## bare Cu(111) versus hydroxylated monoclinic ZrO$_{2}$(-111), with 4.5 bridging OH per nm², initial uptake of HfCl4 after the inhibitor 3-hexyne (100 Pa; a full layer wherever it stays), under 10 Pa of precursor
transition-state theory on optB88-vdW//r²SCAN+rVV10 (no better than guessing on published processes) results
remark: r2SCAN+rVV10 missed its lab check on sticking probabilities; first steps on ideal surfaces, not a film's selectivity; the limits are for a further step that takes 1 s or no time; this approach missed its lab check on selectivity; uptake on Cu(111) is rough; uptake on ZrO2 is rough
lower limit of log10 r$_{uptake}$(Cu(111)) − log10 r$_{uptake}$(ZrO$_{2}$) at 150 °C: -8.1
lower limit of log10 r$_{uptake}$(Cu(111)) − log10 r$_{uptake}$(ZrO$_{2}$) at 250 °C: -9.6
lower limit of log10 r$_{uptake}$(Cu(111)) − log10 r$_{uptake}$(ZrO$_{2}$) at 350 °C: -10.6
upper limit of the log10 uptake-rate ratio Cu(111)/ZrO$_{2}$ at 150 °C: 0.0
upper limit of the log10 uptake-rate ratio Cu(111)/ZrO$_{2}$ at 250 °C: 0.0
upper limit of the log10 uptake-rate ratio Cu(111)/ZrO$_{2}$ at 350 °C: 0.0